DFT results

## AgC4N3 (space group Ima2, no. 46)
rev-vdW-DF2 results
median optical transition energy: 6.023 eV

## Ti2TaSn (space group P42/mmc, no. 131)
GGA-PBEsol results
DOS near EF (about ±0.4 eV): 1.391 states/eV per atom
maximum phonon frequency at Γ (simulation cell): 300.8 1/cm

## Cd4Hg2S5Se (space group P3m1, no. 156)
Stillinger-Weber (force field) results
minimum optical phonon frequency ω_min at the Γ point (imaginary modes negative): 33.49 1/cm

## D022 NbAl3 (space group I4/mmm), +1% biaxial strain in the (110) plane
HSE06 results
mean atomic volume: 16.0 Å3/atom

## ZnAlInS2Te2 (space group C2, no. 5)
r²SCAN results
calculated band-gap energy: 1.39 eV

## LaAuGa6 (space group P4/mmm, no. 123), biaxially strained by +3% in the (001) plane
GGA-PBEsol results
mean atomic volume: 20.2 Å3/atom

## Rh3Ni3Ru2Al8 (space group P4/mmm), P4/mmm order with 83% unlike pairs
LDA results
DOS near EF (about ±0.4 eV): 0.375 states/eV per atom

## AgCu8 (space group I4/mmm)
MACE-MPA-0 (machine-learned potential) results
energy relative to the P-31m phase: -10.72 meV per atom

## Heusler TiNi2Al
GGA-PBEsol results
DOS near EF (about ±0.2 eV): 0.853 states/eV per atom
average vF: 3.068 10⁵ m/s

## Ga2NP (space group Pmma, no. 51)
rev-vdW-DF2 results
remark: doubtful: the cells may differ in a second way, such as a distortion that only some of them made, so their differences needn't come from the stated change
DOS near EF (about ±0.2 eV): 0.102 states/eV per atom

## SrYNaSe3 (space group Cmcm)
PET-OMAD-S (machine-learned potential) results
formation energy from the elements: -1.64 eV/atom

## Sr2GaSiN (space group P21/m, no. 11)
GGA-PBEsol results
mean atomic volume: 22.5 Å3/atom